Q: What does DFT-HSE06 give for VIr in P4/mmm (on the lattice of VCu)?
A: The elastic Debye temperature is 343.4 K.

Task: estimate the DFT-r2SCAN result for Rb2TlBr3 in Immm (with the lattice vectors of K2TlBr3).
Answer: elastic Debye temperature 129.3 K

Task: estimate the DFT-PBEsol result for YI3O9 in P21/c.
Answer: elastic Debye temperature 292.1 K

Task: estimate the DFT-r2SCAN result for Ag2MnSiSSe3 in Cm.
Answer: elastic Debye temperature 207.8 K

Q: What does DFT-PBEsol give for HfSnSi2O8 in I-4m2?
A: The elastic Debye temperature is 604.7 K.

Q: What does optB88-vdW give for Cs2CdPb in Cmcm?
A: The elastic Debye temperature is 96.16 K.

Task: estimate the DFT-PBEsol result for MgCdS2 in Pmc21.
Answer: elastic Debye temperature 258.8 K

Q: What does DFT-r2SCAN give for PbBiPO6 in P312?
A: The elastic Debye temperature is 339.4 K.

Q: What does DFT-r2SCAN give for Au2GaSn2 in Cmc21?
A: The elastic Debye temperature is 177.1 K.

Q: What does DFT-PBEsol give for HfV2C2 in Immm?
A: The elastic Debye temperature is 607.7 K.

Q: What does DFT-PBEsol give for Cd3Be2STe4 in Cm?
A: The elastic Debye temperature is 219.1 K.

Q: What does DFT-r2SCAN give for SrHOCl in C2/m?
A: The elastic Debye temperature is 243.4 K.